Calculated properties

According to r2SCAN+SOC, cubic Ti3GaC [Pm-3m, no. 221] (-3% (001) biaxial strain) has a calculated E_gap of 0.0 eV. At the DFT-HSE06 level, Mg3Sn4GeO8 [Pm] shows a calculated E_gap of 1.2 eV. According to r2SCAN+rVV10, CoNi3 [P-6m2] (+1.5% biaxial strain in the (0001) plane) has a calculated E_gap of 0.0 eV. According to DFT-PBEsol, orthorhombic NbCoGe [Pnma, no. 62] (+0.75% [001] uniaxial strain) has a calculated E_gap of 0.0 eV. According to DFT-PBEsol, tetragonal Ta4VCr5 [P4/mmm, no. 123] has a calculated E_gap of 0.0 eV. According to HSE06+D3, perfluoromethane phase II (+0.5% (001) biaxial strain) has a calculated E_gap of 11.8 eV. At the rev-vdW-DF2+SOC level, hexagonal vanadium(IV) telluride [P6_3mc, no. 186] (external pressure of 2 GPa) shows a calculated E_gap of 0.0 eV. At the SG4 level, tetragonal CdCuTiSe4 [I-4, no. 82] shows a calculated E_gap of 0.0 eV.